First-principles data

Crystal; Symmetry; Case; Theory; Remark; Result; experimental value
rhombohedral FrPtF6; No. 166; +2% (0001) biaxial strain; HSE03; "doubtful: the cell isn't fully relaxed; without LO-TO splitting"; maximum zone-center phonon frequency (no LO-TO splitting) 643 cm-1; -
tetragonal Mg3Sc4Cu; No. 123; -; HSE06; -; lowest ω_opt(Γ) (< 0 if imaginary) 67.36 cm-1; -
1T-hafnium disulfide; -; uniaxial strain ∥ [11-20]: +0.75%; r2SCAN+D3(BJ); -; "lattice constant a 3.623 Å; cell parameter along the c axis 5.857 Å; crystal density 6.025 g/cm^3; ⟨dNN⟩ 2.532 Å; d_min(S–first shell) 2.532 Å; longest S–X distance (X = first-shell neighbor) 2.539 Å"; "unstrained HfS2 (1T, P-3m1): a = 3.63 Å; unstrained HfS2 (hexagonal, P-3m1): density = 6.03 g/cm³ (theoretical density)"
rhombohedral Ge2Bi2S5; No. 160; -; r2SCAN-L; doubtful: the gap is so narrow that the bands may be crossed or inverted; calculated VBM–CBM gap 0.05 eV; -
trigonal InSnSb; No. 156; uniaxial strain ∥ [0001]: +0.75%; r2SCAN; -; lowest ω_opt(Γ) (< 0 if imaginary) 74.27 cm-1; -
MgAu3In2; P-3m1; -; MACE-MPA-0 (machine-learned potential); -; "G_VRH 8.80 GPa; VRH-averaged elastic modulus E 25.23 GPa; elastic stiffness c11 101.2 GPa; elastic stiffness c12 65.60 GPa; elastic stiffness c13 59.91 GPa; elastic stiffness c33 56.54 GPa"; -
orthorhombic CsCaBr2Cl; No. 65; -; PBEsol; -; "G_VRH 11.61 GPa; VRH-averaged elastic modulus E 29.74 GPa; maximum zone-centre vibrational frequency of the computational cell 255.1 cm-1; mixing energy relative to CsCaCl3 and CsCaBr3 in the P4/mbm structure 0.981 meV atom⁻¹; Poisson's ratio νH in the Hill approximation 0.281; polycrystalline longitudinal sound velocity 3.247 km s⁻¹"; -
monoclinic LuTaO4 (lutetium tantalate); No. 13; -; BEEF-vdW; -; calculated smallest direct gap 4.464 eV; -
tetragonal BaCaZnAu2; No. 119; -; PET-OMAD-S (machine-learned potential); -; K0 48 GPa; -
trigonal Pd2RhIn3; No. 164; -; HSE06; -; K0 142 GPa; -
tetragonal Rb2CrF5; No. 123; -; r2SCAN+rVV10; -; calculated VBM–CBM gap 2.81 eV; -
tetragonal Bi2O2Se (bismuth oxyselenide); No. 139; at 10 GPa; PBEsol; -; (V − V0)/V0 -8.819 %; -
tetragonal Ru2Ni4AlGe5; No. 139; -; LDA; -; electronic density of states near the Fermi level (within about 0.4 eV) 0.418 states/eV per atom; -
hexagonal YZrB4; No. 191; superlattice with a 2 + 2 repeat; PBEsol; -; ΔHf -0.86 eV/atom; -
hexagonal Mg3ZnO4; No. 187; -; revTPSS; -; ΔHf -2.37 eV/atom; -
triclinic Cu3AgGe2Se2Te4; No. 1; -; r2SCAN; -; average volume per atom 26.1 A^3/atom; -